formula, case, theory, remark, "d_min(Ir–X), X = any neighbouring atom [angstrom]"
Ir atom inserted into amorphous Si₃N₄, "charge 0 e, most stable site in each amorphous cell, cell-averaged", r2SCAN, this method missed its lab check; a learned potential made the glass; the guest binds to a flaw of the glass in some cells, 2.03
single Ir atom inserted into an amorphous SiN:H network with 20 at.% H, "charge +2 e, most stable site in each amorphous cell, cell-averaged", r2SCAN, this method missed its lab check; the glass is a bond-switching model; charge or spin leaves the guest in some cells, 1.62